DFT results

1. cubic Y2O3 (Ia-3), interstitial H, charge -1, C3 symmetry: PBEsol at r2SCAN's lattice ⟨d(H–Y)⟩ over 4 Y neighbors of the defect H 2.308 Å